formula; symmetry; system; theory; remark; result
diamond cubic Si; Fd-3m, #227; platinum–arsenic complex (PtSi–AsSi), charge 0, spin 1/2, about Cs symmetry, nucleus: Si with 4 Si at 2.35 to 2.36 Å, 3.85 Å from the atom with the most spin, mean of 2 alike; r2SCAN on HSE06 geometries; the isotropic part lacks core polarization; "A_iso(²⁹Si) -31.6 MHz; ²⁹Si anisotropic hyperfine parameter b (with A∥ = a + 2b) -3.52 MHz"
gaseous SiCl3(NEt2); -; name: trichloro(diethylamino)silane; r2SCAN-D4//ωB97X-D3(BJ); not checked against measurements; "vertical ionization energy 8.56 eV; IE_ad 8.08 eV; EA (adiabatic) 0.37 eV; anion vertical electron detachment energy (VEDE) 2.37 eV"
atomic S adsorbed on Ru(0001), with a quarter layer of O in hcp hollows (2×2); -; adsorbate density 0.99 nm^-2; r2SCAN+rVV10; not checked against measurements; adsorbate binding energy E_b (more negative = stronger binding) -5.43 eV
clean TiN(100) surface; -; "RuO4 adsorbed on a full inhibitor layer of 1,3-dimethylimidazol-2-ylidene (bound by IMe → C5H7N2* + ½ H2; 3.4 per nm²), less one molecule per cell,, 1.78 nm² supercell"; rev-vdW-DF2//r2SCAN+rVV10; "not checked against measurements; its electronic state is in doubt"; molecular adsorption energy (negative if bound) -6.17 eV